DFT results

Compound & Symmetry & Method & Formation energy [eV per atom] \\
\hline
Ga3AlAs4 & P3m1 & MACE-MPA-0 (machine-learned potential) & -0.39 \\